Simulation summary

[LDA] CoNiSi4 (I4_1/amd, No. 141), (110) surface plane, 7.6-Å-thick slab: surface energy = 1.9 J/m2
[PBEsol] ordered Ge0.5Si2.5N4 (I-4, No. 82), neutral missing Si atom (VSi) (site 1 of 2), 28-atom simulation cell: mean outward shift of the defect site's first shell of neighbours = 0.108 Å, largest shift of a host atom = 0.190 Å